Calculated properties

crystal	case	functional	remark	result
Si(100)-(2×1)-H with singly H-terminated dimer atoms	reaction Si-H* + Hf(MeCp)2Me(OMe) → Si-Hf(MeCp)2(OMe)* + CH4 (ligand exchange on a hydrogen-ended surface), 1.18 nm² surface cell	r²SCAN+rVV10	-	d(H–C) at the TS (bond formed) 1.37 angstrom; d(Hf–Si) at the TS (bond formed) 3.99 angstrom; R(Si-H) in the transition-state geometry, bond broken 1.96 angstrom; R(Hf-C) in the transition-state geometry, bond broken 2.41 angstrom; lower-bound estimate of the transition structure's imaginary frequency 1062 cm⁻¹
AlHMe2 adsorbed on bare CoSi2(111), ending in a Si-Co-Si trilayer	coverage 0.91 per nm², reacted: split into AlCH3 (on Co and Si), H (on Co and Si) and CH3 (on Si), 1 Al-H and 1 Al-C bonds opened	r²SCAN+rVV10	not checked against measurements; counts from the monomer, though the vapour can be largely dimers; other products may be lower	reaction energy for chemisorption from the gas, with reaction at the surface (negative = exothermic) -3.64 eV
non-crystalline Ga-Zn oxide of metal composition Ga:Zn = 1:5	O atom (bonded to 4 Zn; 3.26 Å from the defect) at an O vacancy holding one H (charge +1; as H on metal; the missing O was bonded to 4 Zn; nearest metals Zn at 1.8 Å, Zn at 1.9 Å, Zn at 1.9 Å, Zn at 2.7 Å and Ga at 3.8 Å)	r²SCAN	not checked against measurements; a learned potential made the glass; without the cell's charged background, about 0.2 eV higher per unit of positive charge; with the core hole its sign may differ	initial-state O 1s core-level binding energy shift relative to the O average in the defect-free film 0.18 eV; defect-induced initial-state shift in the O 1s binding energy of the same atom 0.17 eV
a-InGaZnO4 cooled at a rate of 3 × 10¹² K/s	O atom (bonded to 1 In, 1 Ga and 1 Zn; 2.74 Å from the defect) at an O vacancy (charge 0; the missing O was bonded to 1 In, 1 Ga and 2 Zn; nearest metals Ga at 1.6 Å, Zn at 1.9 Å, Zn at 2.5 Å, In at 2.5 Å and Ga at 3.5 Å)	LAK on r²SCAN geometries	such values missed their lab check; a learned potential made the glass	¹⁷O NMR quadrupolar coupling parameter C_Q 5.73 MHz
O-vacancy defect near the Al2O3–4H-SiC(0001) interface	Si-face (0001) 4H-SiC/a-Al2O3 interface 1, site 5.4 Å into the Al2O3, bonded to 3 Al	r²SCAN	one site in one model; shallow levels aren't counted	stable charge state q for all Fermi levels in the 4H-SiC gap 0.00 e
hydroxylated α-cristobalite SiO2(101) with 4.9 single silanols per nm²	reaction O-Hf(NEt2)3* + H2S → O-Hf(NEt2)2(SH)* + HNEt2 (co-reactant's ligand exchange; following O-H* + Hf(NEt2)4 → O-Hf(NEt2)3* + HNEt2; the grafted Hf is bonded to one O and one OH of the surface), 1.63 nm² surface cell	r²SCAN+rVV10	-	Bader charge on the reacting Hf atom in the transition state 2.53 e; Bader charge on the reacting N atom in the transition state -1.20 e; Bader charge on the reacting S atom in the transition state -0.46 e; Bader charge on the reacting H atom in the transition state 0.35 e
gas-phase ion-pair formation e⁻ + InMe(NiPr2) → InMe⁻ + NiPr2⁺ (rearranged) + e⁻	-	PBE0-D3(BJ)//ωB97X-D3(BJ)	not checked against measurements	0 K thermochemical threshold energy 5.95 eV
reaction Rh(C2H4)2Cp(g) + 3/2 Al(CH3)2Cl(g) → RhAl(s) + 1/2 AlCl3(g) + CpH(g) + 2 C2H4(g) + 3/2 C2H2(g) + 5/2 H2(g)	-	RPBE//rev-vdW-DF2	this method missed its lab check, putting depositions too far uphill	electronic energy change of the reaction, ΔE 2.85 eV; ΔG at 200 °C with each gas at 1 bar -0.72 eV; ΔG at 300 °C with each gas at 1 bar -1.34 eV; ΔG at 400 °C with each gas at 1 bar -1.95 eV
an isolated pair of neutral Ti and I atoms	lowest electronic state found, positive if the I end is positive	scalar-relativistic r²SCAN	-	dipole moment function μ(R) at R = 2 Å -2.35 D; dipole moment function μ(R) at R = 2.2 Å -2.78 D; dipole moment function μ(R) at R = 2.4 Å -3.44 D
amorphous HfO2 with 6.7 OH/nm²	MoO2Cl2 adsorbed on a full inhibitor layer of trimethoxy(propyl)silane (bound by Si(nPr)(OMe)3 + H* → SiC5H13O2* + CH4O; 2.5 per nm²), 1.19 nm² supercell	rev-vdW-DF2//r²SCAN+rVV10	not checked against measurements; one patch of a glass that a learned potential made	molecular adsorption energy (negative if bound) -0.34 eV
strained Si0.5Ge0.5(001)-(2×1):H, lattice-matched in plane to Si (−2.0%), with the reaction site excluded from the H coverage	reaction Cl* + H* → HCl(g) (recombinative desorption) at the two atoms of one dimer (Ge-Cl and Ge-H), 2.36 nm² surface cell	HSE06-D3(BJ)//r²SCAN+rVV10	r2SCAN+rVV10 missed its lab check on barriers; one random arrangement of the alloy	reaction barrier 1.82 eV; backward barrier from the adsorbed products 0.05 eV; energetic span of the reaction path, desorption included (largest rise from any state to a later one) 2.08 eV
gaseous ZrCl2(NMe2)2⁻	doublet, anion of: dichlorobis(dimethylamido)zirconium	ωB97X-D3(BJ)	-	ZPE correction 4.458 eV
a-Si3N4 with 4.3 NH2/nm² and 4.3 NH/nm²	CF3C2H4SH adsorbed, 1.16 nm² supercell	HSE06-D3(BJ)//r²SCAN+rVV10	not checked against measurements; one patch of a glass that a learned potential made; the slab has a lower form	molecular adsorption energy (negative if bound) -0.86 eV
solid Ti(C15H28N3)(NMe2)3 (C15H28N3 has SMILES CN(C)C(=NC1CCCCC1)[N-]C1CCCCC1)	molecular crystal, space group P21/c, Z = 4 in the primitive cell	rev-vdW-DF2	-	mass density 1.172 g/cm^3; lattice parameter (unique axis) 11.077 angstrom; lowest zone-centre optical phonon wavenumber 27 cm⁻¹
SiF4 on free-standing single-layer h-BN	intact molecule, surface coverage 0.74 nm^-2	ωB97M-V//r²SCAN+rVV10	not checked against measurements	adsorbate binding energy E_b (more negative = stronger binding) -0.26 eV
gas-phase dissociative ionization e⁻ + AsMe2(NCO) → AsMe2⁺ + NCO + 2 e⁻	-	CCSD(T)//ωB97X-D3(BJ)	not checked against measurements	0 K thermochemical threshold energy 11.40 eV
short-circuited capacitor of tetragonal P4mm BaTiO3(001) with TiC(001) electrodes	17 cation planes thick, ending in TiO2, rock-salt TiC strained to fit the film, abrupt single-domain model	TASK on r²SCAN+rVV10 geometries	the same calculation in HSE06 missed its lab check; the electrode is strained by up to 8.2%; carriers spilled into the film in r2SCAN+rVV10, so barriers and fields reflect a pinned band edge, not the interface	n-type SBH (polarization away from the interface) 0.79 eV; electron injection barrier at the electrode to which the polarization points -0.11 eV; hole barrier Φ_h at the interface with negative bound polarization charge 1.81 eV; p-type SBH (polarization into the interface) 2.71 eV
aqueous reaction of HF with Si(OH)3-OB(OH)2 (a model cluster for borosilicate glass) that breaks the Si–O bond	microsolvated by 3 extra waters, 1 mol/L etchant, associative route, not the most favorable path found	PBE0-D3(BJ)/SMD//B3LYP-D4	this method missed its lab check	Gibbs energy of activation at 25 °C taken as the largest increase from the reactants or any preceding minimum 64.9 kJ/mol
gas-phase reaction VO(NMe2)3 → VO(NMe2)2 + NMe2	-	ωB97M-V//PBE0-D3(BJ)	not checked against measurements; unsure, as CCSD(T) disagrees	bond dissociation enthalpy at 298 K 259.4 kJ/mol; Δ_rG (298 K, 1 bar) 201 kJ/mol; Δ_rG (500 K, 1 bar) 161 kJ/mol; Δ_rG (700 K, 1 bar) 121 kJ/mol
amorphous Ga-Zn oxide (Ga:Zn = 2:1)	Ga atom (bonded to 4 O; 3.42 Å from the defect) at interstitial H (charge +1; as a hydroxyl; nearest metals Ga at 2.2 Å, Ga at 2.3 Å, Ga at 2.6 Å, Ga at 2.8 Å and Ga at 3.4 Å)	r²SCAN	not checked against measurements; a learned potential made the glass; without the cell's charged background, about 0.2 eV higher per unit of positive charge; with the core hole its sign may differ	initial-state Ga 1s core-level binding energy shift relative to the Ga average in the defect-free film -0.03 eV; defect-induced initial-state shift in the Ga 1s binding energy of the same atom -0.02 eV
AlMe3 adsorbed on bare MgO(100)	intact molecule, surface coverage 0.71 nm^-2	RPBE-D3//r²SCAN+rVV10	not checked against measurements; counts from the monomer, though the vapour can be largely dimers	adsorbate binding energy E_b (more negative = stronger binding) -1.97 eV
single Bi atom on freestanding monolayer h-BN with a tetravacancy (one B and its three nearest neighbours missing)	-	rev-vdW-DF2 on r²SCAN+rVV10 geometries	the same calculation in r2SCAN+rVV10 missed its lab check	maximum binding energy over all sites, relative to the free atom (positive = bound) 1.25 eV; energy of the transition state for crossing the sheet, with the free atom as zero 1.93 eV; lowest-energy-site energy with respect to an adatom on the pristine monolayer -1.07 eV; E_TS for penetration vs. adatom on the pristine sheet 2.11 eV
O dangling bond (one Al back-bond) near the a-Al2O3/1L-WSe2 interface	d_int = 1.2 Å (in a-Al2O3, from interface #2)	HSE06+D3(BJ)	one site in one model	net spin moment, q = +1 0.00 Bohr magnetons; closest-neighbor bond length of the O atom, to another O, charge state +1 1.436 angstrom; IAO-based partial atomic charge on O at total charge +1 -0.47 e
an O vacancy with added H near the interface of amorphous HfO2 on amorphous InGaZn4O7	1.8 Å into the amorphous HfO2 from interface 1	r²SCAN	one site in one model; a metastable level in HSE06; includes a wider rearrangement of the stack; the same calculation in HSE06 missed its lab check	trap energy E_T − E_V for the +2/+1 transition, with respect to the a-InGaZn4O7 valence band 0.41 eV